| Crystal | System | Method | Remark | Result |
|---|---|---|---|---|
| amorphous Ga-Zn oxide (Ga:Zn = 1:5) | Zn atom (bonded to 4 O; 3.60 Å from the defect) at an O vacancy holding one H (charge +1; as H on metal; the missing O was bonded to 1 Ga and 2 Zn; nearest metals Ga at 1.8 Å, Zn at 1.9 Å, Zn at 2.4 Å, Zn at 3.3 Å and Zn at 3.6 Å) | LAK on r²SCAN geometries | such values missed their lab check; a learned potential made the glass | nuclear quadrupole coupling constant C_Q of ⁶⁷Zn 17.2 MHz |
| non-crystalline In–Ga–Zn oxide with [In]:[Ga]:[Zn] = 1:3:6 | Zn atom (neighbours O at 1.93, 1.98 and 2.00 Å; H at 1.62 Å; nearest metal Zn at 2.72 Å; 1.62 Å from the defect) at an O vacancy holding one H (charge -1; as H on metal; the missing O was bonded to 1 Ga and 3 Zn; nearest metals Zn at 1.9 Å, Zn at 2.0 Å, Ga at 2.1 Å, Zn at 2.7 Å and Ga at 2.8 Å) | LAK on r²SCAN geometries | such values missed their lab check; a learned potential made the glass; metals trap two of the electrons, and in HSE06 such forms are almost never as stable as charge +1; the sign means little, as η is near 1 | nuclear quadrupole coupling constant C_Q of ⁶⁷Zn -17.2 MHz; EFG asymmetry parameter η 0.94 |